Calculated properties

DFT (LDA) predicts that ordered Cd₀.₂₅Zn₀.₇₅Se₀.₇₅Te₀.₂₅ in Cm, #8 (+3% uniaxial strain along [001], other dimensions held) has an energy relative to the unstrained cell of 5.995 meV/atom and a uniaxial stress, positive in tension of 2.570 GPa.
SOGGA11 gives VCu₂KO₄ in I4̄2m, #121 a lowest optical phonon at the zone centre (negative if imaginary) of -79.73 cm⁻¹.
DFT-HSE06 predicts that ordered Hf₀.₅Zr₀.₅RuSb in P4̄m2, #115 has a volume of 20.6 Å³/atom.
DFT-PBEsol gives PdTiZr in P4/nmm, #129 (-0.8% biaxial strain in the (001) plane) (remark: without LO-TO splitting) a highest zone-center phonon of 296 cm-1.
PET-OMAD-S (machine-learned potential) predicts that ordered In₀.₂₅Al₀.₅Ga₀.₂₅P₀.₅Sb₀.₅ in Pm, #6 has a volume of 25.6 Å³/atom.
PET-OMAD-S (machine-learned potential) predicts that BaAs3 in C2/m (-0.8% biaxial strain in the (001) plane) has a volume of 26.6 Å³/atom.
DFT-HSE06 gives CdBa₂SeO₆ in Fm3̄m, #225 (remark: doubtful) a hole mass (harmonic mean over directions) of 1.529 m_e.
vdW-DF2 predicts that ordered Ge₀.₅Si₂Sn₀.₅C₂ in I4̄, #82 (-0.75% uniaxial strain along [001]) has a volume of 14.0 Å³/atom.
vdW-DF3-opt2 gives ZrCu3S4 in I-42m a computed band gap of 0.00 eV.
PBEsol+D3(BJ) gives ZnCa₃ in Pm3̄m, #221 a volume of 29.1 Å³/atom.
rev-vdW-DF2 predicts that Al₂MgSe₄ in P4̄2m, #111 has a formation energy of -1.00 eV/atom.
PET-OMat-S (machine-learned potential) predicts that MoTa₂ in P4/nmm, #129 (remark: without LO-TO splitting) has a highest zone-center phonon of 240 cm-1.
DFT (LDA) gives ordered TaReS₃.₅Se₀.₅ in P3m1, #156 a density of states within about 0.4 eV of the Fermi level of 0.714 states/eV per atom, a largest spin moment on one atom of 0.000 μB and a spin polarisation near the Fermi level of 2.40 %.
r²SCAN+D4 predicts that InAuTeSe in P1, #1 (remark: doubtful: it includes the strain energy of another functional's geometry) has a formation energy of -0.32 eV/atom.
DFT-PBEsol predicts that MgAg2SiS4 in P-42m has a hole mass (harmonic mean over directions) of 1.143 m_e, a shear modulus (Hill average) of 18.36 GPa, a Young's modulus (Hill average) of 50.56 GPa, an elastic constant C11 of 84.82 GPa and an elastic constant C12 of 61.48 GPa.
DFT-HSE06 predicts that Co₈RhNi in P4/m, #83 (remark: doubtful: the cells may be in different spin or electronic states, so their differences needn't come from the stated change) has a volume of 12.1 Å³/atom.